Calculations on CuGa2Se3I (space group Cm, #8) with r²SCAN+rVV10 shifted to the HSE06 gap yield an index of refraction for b-polarized light (589 nm) of 2.89, a RI at 589 nm (vibration direction 12° from a) of 2.98 and an index of refraction at 589 nm for light polarized 22° from the c-axis of 3.05. Calculations on Sc2Pd2BiSb (space group Pm, #6) with r²SCAN shifted to the HSE06 gap + SOC yield a RI at 589 nm (almost normal to the bc plane) of 4.40, an index of refraction for b-polarized light (589 nm) of 4.43 and an index of refraction at 589 nm for light polarized 5° from the c-axis of 4.47.